Computed values

1. Ni2SeO3ClF (P212121): r2SCAN largest local moment 1.63 μB, magnetization 0.00 T, ferromagnetic stabilization energy relative to the lowest competing magnetic order -19 meV per magnetic atom
2. GaAuZn2Se4(001) surface (I-42m): r2SCAN surface energy per unit area 0.4 J/m2